Simulation summary

GFN1-xTB (tight binding) run on ordered Ge₀.₂₅Si₀.₇₅ [#115], -4.5% equibiaxial strain in (001), other strain components zero finished: frequency of the lowest Γ-point optical mode (negative values denote imaginary frequencies) = 67.21 1/cm
PBEsol run on HgSnSTe [#123] finished: frequency of the lowest Γ-point optical mode (negative values denote imaginary frequencies) = -95.71 1/cm
PBEsol run on Ge₂Si [#119], +2% equibiaxial strain in (110), other strain components zero finished: frequency of the lowest Γ-point optical mode (negative values denote imaginary frequencies) = 81.08 1/cm
SevenNet-0 (machine-learned potential) run on Mn₆CdGaC₂ [#123] finished: frequency of the lowest Γ-point optical mode (negative values denote imaginary frequencies) = 59.89 1/cm
MACE-MPA-0 (machine-learned potential) run on BeZn2 [Amm2] finished: frequency of the lowest Γ-point optical mode (negative values denote imaginary frequencies) = 66.40 1/cm
PBEsol run on CsKFCl [#123] finished: frequency of the lowest Γ-point optical mode (negative values denote imaginary frequencies) = -108.0 1/cm
r²SCAN run on InTe [Fm-3m], -0.5% biaxial strain in the (001) plane finished: frequency of the lowest Γ-point optical mode (negative values denote imaginary frequencies) = 72.58 1/cm
PET-OMAD-S (machine-learned potential) run on Al₂Ni [#164] finished: frequency of the lowest Γ-point optical mode (negative values denote imaginary frequencies) = 168.2 1/cm
PET-OMat-S (machine-learned potential) run on TiNbCSi [#160] finished: frequency of the lowest Γ-point optical mode (negative values denote imaginary frequencies) = 162.7 1/cm
PBEsol run on SbInSe₂Te, isolated sheet finished: frequency of the lowest Γ-point optical mode (negative values denote imaginary frequencies) = 26.32 1/cm
PET-OMat-S (machine-learned potential) run on hexagonal diamond elemental tin [#194], -3% (11-20) biaxial strain finished: frequency of the lowest Γ-point optical mode (negative values denote imaginary frequencies) = 25.79 1/cm
EAM (force field) run on FeNi5 [P-3m1] finished: frequency of the lowest Γ-point optical mode (negative values denote imaginary frequencies) = 68.01 1/cm
Tersoff (force field) run on silicon(IV) oxide [#74], -0.8% (100) biaxial strain finished: frequency of the lowest Γ-point optical mode (negative values denote imaginary frequencies) = -203.3 1/cm
MACE-MPA-0 (machine-learned potential) run on LuAl₃O₆ [#146] finished: frequency of the lowest Γ-point optical mode (negative values denote imaginary frequencies) = 160.2 1/cm
r²SCAN run on YScSi₂O₇ [#5], +2.4% (001) biaxial strain finished: frequency of the lowest Γ-point optical mode (negative values denote imaginary frequencies) = 115.0 1/cm, mean electronic dielectric constant ε∞ = 3.223, static refractive index n(0) averaged over directions = 1.795
Tersoff (force field) run on GeSi5 [I-4m2], -1.5% biaxial strain in the (110) plane, other dimensions held finished: frequency of the lowest Γ-point optical mode (negative values denote imaginary frequencies) = 166.0 1/cm